DFT results

With HSE06 hybrid DFT, we obtain for Fe substituting for Mn in Mn2V3O8 (C2/m) (1 in 4) a N(E) within ~0.4 eV of E_F of 0.018 states/eV per atom, a net μ_spin per cell of 25 Bohr magnetons and a maximum site-projected spin moment of 4.327 Bohr magnetons. Calculations on trigonal RbK₂I₃ (#164) with DFT (PBEsol) yield a m_e* of 0.32 m_e. With rev-vdW-DF2, we obtain for Hf4SeS3Te4 (Cm) an atomic volume of 26.5 A^3/atom. Calculations on triclinic Ba₃CaRu₂O₈Cl (#1) (well-separated dopants) with r2SCAN meta-GGA yield a d_min(Cl–Cl) of 5.196 Å.